Simulation summary

- ScAu₂Si (space group Cmcm), (110)-oriented surface, 11.1 Å slab: LDA work function 4.99 eV
- Sc₄GeN₃ (space group P6₃/mmc), Ge-site Sn, 1 of 6 replaced: r2SCAN density of states within about 0.4 eV of the Fermi level 0.188 states/eV per atom
- Mn₂Ni₁₂InGa (space group I4/mmm): optPBE-vdW (remark: doubtful: it includes the strain energy of another functional's geometry) formation energy -0.12 eV per atom
- Ca₈BiSb₅ (space group I4̄), Sb-site Al (site 1 of 2), 1 of 10 replaced: TASK density of states within about 0.4 eV of the Fermi level 0.241 states/eV per atom
- Sr₂TeBr₂ (space group R3̄m), two-dimensional crystal, 3 monolayers: HSE06+D3 mean distance to the nearest neighbour 3.120 Å
- CaCuAs (space group P6̄m2), (112̄0)-oriented surface, 4.1 Å slab: mBEEF calculated smallest direct gap 0.377 eV
- TiNb₃C₂As₂ (space group P3m1): PET-MAD-S 1.6 (machine-learned potential) shear modulus (Hill average) 114.5 GPa, Young's modulus (Hill average) 283.6 GPa, elastic constant C11 301.7 GPa, elastic constant C12 99.80 GPa, elastic constant C13 127.3 GPa, elastic constant C33 313.9 GPa
- ordered In₀.₅Ga₀.₅Te (space group P3̄m1): HISS calculated smallest direct gap 1.322 eV
- CaIrO3, (001) film, about 10 Å thick: PBEsol density of states within about 0.2 eV of the Fermi level 0.700 states/eV per atom
- RaPdO₃ (space group P6₃mc), neutral Ra vacancy defect, 30-atom simulation cell: HSE06 calculated widest gap near the Fermi level 3.016 eV, calculated gap between filled and empty levels 0.000 eV
- La₄PtSeS₂ (space group P2/m), S-site N (site 1 of 2), 1 of 8 replaced: r2SCAN lattice constant a 7.357 Å, lattice constant b 4.142 Å, lattice constant c 7.428 Å, mean distance from the doped site to its 6 nearest neighbours 2.726 Å, change in volume per atom -1.843 %
- SnGeSeTe (space group R3m), (11-20) surface, 4.2 Å film: PBEsol surface energy 0.27 J/m²